DFT results

Compound	Space group	Case	Theory	Remark	Maximum atom-resolved spin moment [μB]
Sr2RuCuO6	I4/m	(100) surface, 10.5 Å film	DFT (PBEsol)	doubtful	1.075